formula & case & theory & remark & result \\
\hline
La/Sb co-substituted anatase TiO$_2$ with 1 La and 1 Sb on the Ti sublattice per 8 f.u. & lowest in energy of the arrangements tried, relaxed to σ$_{ij}$ = 0, P1 space group, ideal anatase frame with a ≤ b, one domain, fixed-strain response at 0 K & PBEsol & the same calculation in r2SCAN+rVV10 missed its lab check; the cell is polar, so this may be a frozen ferroelectric's response & mean static permittivity 39.9; static permittivity along a 26.3; static permittivity along b 70.7; static permittivity along c 22.8 \\
samarium-doped HfO$_2$, monoclinic P21/c polymorph, 12.5% cation-site substitution, 3.12% of O sites vacant as compensation & zero external stress, random alloy modelled by one Hf$_{28}$Sm$_4$O$_{62}$ SQS & r2SCAN+rVV10 & - & mean static permittivity (at fixed strain) 17.5; lowest principal static permittivity (at fixed strain) 15.0; middle principal static permittivity (at fixed strain) 18.0; highest principal static permittivity (at fixed strain) 19.4 \\
magnesium-doped ZrO$_2$, monoclinic P21/c polymorph, 9.38% cation-site substitution, 4.69% of O sites vacant as compensation & zero external stress, random alloy modelled by one Zr$_{29}$Mg$_3$O$_{61}$ SQS & r2SCAN & - & mean static permittivity (at fixed strain) 18.8; lowest principal static permittivity (at fixed strain) 16.5; middle principal static permittivity (at fixed strain) 19.2; highest principal static permittivity (at fixed strain) 20.7 \\
tetragonal (P42/nmc) Hf0.5Zr0.5O2 with Ga on 6.25% of the cation sites and compensating vacancies on 1.56% of the O sites & stress-free, one quasi-random Hf15Zr15Ga2O63 cell & LDA & the same calculation in r2SCAN+rVV10 missed its lab check; linear only in small fields & mean static permittivity (at fixed strain) 39.5; lowest principal static permittivity (at fixed strain) 20.1; middle principal static permittivity (at fixed strain) 46.2; highest principal static permittivity (at fixed strain) 52.3 \\